Within r²SCAN, He at an interstitial site in trigonal NbTaC (P3m1, no. 156) is found to have a binding energy of one added He atom of -3.79 eV, a volume that one added He atom takes up of 4.5 Å³ and a change of the cell's net moment with one He atom added of 0.00 μB.
Within r²SCAN, tetragonal Sc4Y3LiSi3Te (P4/nmm, no. 129) is found to have a mean surface energy of the equilibrium shape of 0.47 J/m², a share of the equilibrium shape on its main form of face of 72 %, a flatness of the equilibrium shape of 4.87, an elongation of the equilibrium shape of 1, a sphericity of the equilibrium shape of 0.62 and a formation energy of a 5 nm particle of -0.660 eV per atom.
monoclinic Sn12Ge11SeO48 (P2/m, no. 10) was studied in B3LYP, where its calculated band gap with spin-orbit coupling equals 2.52 eV, its density equals 6.43 g/cm³ and its energy above competing phases equals 111 meV/atom.
tetragonal BiGa2Rh6Mg3 (I4/mmm, no. 139) was studied in r²SCAN, where its shear modulus equals 32 GPa and its Young's modulus equals 84 GPa.
The (114) surface of ScTiGa4 (I-4m2) was studied in r²SCAN, where its work function equals 4.20 eV.
Within r2SCAN+rVV10, hexagonal Bi3AuNi (P63mc, no. 186) is found to have a formation energy of 0.06 eV/atom.
cubic HfSb (P213, no. 198) was studied in r²SCAN, where its volume equals 22.1 Å³/atom.
Within r2SCAN+U+rVV10, tetragonal copper(II) tantalate (CuTa2O6) (P42/mnm, no. 136) is found to have a largest atomic moment of 0.77 μB, a magnetisation of 0.00 T and a lead of parallel spins over the best other order of -9 meV per magnetic atom.
Within r2SCANh, tetragonal BaLi2Ge2N4 (P4/m, no. 83) is found to have a calculated least direct gap of 2.28 eV, a density of 5.35 g/cm³ and an energy above competing phases of 146 meV/atom.
Within r²SCAN, tetragonal Hf12N13 (I4/m, no. 87) is found to have a net magnetic moment of 0.00 μB/atom.
Within HSE06, orthorhombic BaCsH3 (Pnma, no. 62) is found to have a calculated least direct gap of 3.22 eV.
A (211)-oriented surface of cubic NiCoMnGe (F-43m, no. 216) was studied in r²SCAN, where its surface energy equals 1.94 J/m2.